DFT results

π-TbBO3 (C2/c) was studied in a learned potential, at 300 K with vibrations, on a structure that the potential relaxed and DFT didn't, where its MLIP atomic volume at room temperature with phonon contributions equals 11.13 Å³/atom.